Simulation summary

alpha-alumina [R-3c], Ga_Al-Ga_Al, -1 charge state, S = 1/2, symmetry close to C1; hybrid DFT (HSE06) (remark: this charge is never the stable one); net spin on all the Al atoms: 0.04 electrons; net spin on all the Ga atoms: 0.44 electrons; net spin on all the O atoms: 0.53 electrons
w-aluminum nitride, Be_Al-Ge_Al, q = -1, S = 1/2, approximate Cs symmetry; r2SCAN on HSE06 geometries (remark: this charge is never the stable one); net spin on all the Al atoms: 0.17 electrons; net spin on all the Be atoms: 0.01 electrons; net spin on all the Ge atoms: 0.26 electrons; net spin on all the N atoms: 0.55 electrons